Calculated properties

Compound; Space group; Method; Theoretical band gap [eV]
CdI6Zn2; Fdd2, no. 43; HSE06 hybrid DFT; 4.03
NF3·HF; Cm; r2SCANh; 8.17
AsN2Na; I-42d, no. 122; HSE06 hybrid DFT; 4.50
Bi2HfNb; P4/nmm, no. 129; r2SCAN+D4; 0.00
BMg3N3; P6_3/mmc, no. 194; HSE06 hybrid DFT; 2.53
In2S3SeZn; P2/m, no. 10; evGW0; 2.64
PbSn2TeSe2; Pnma; r2SCAN+rVV10; 0.65
Al2CTe; Pna21; HSE06 hybrid DFT; 2.24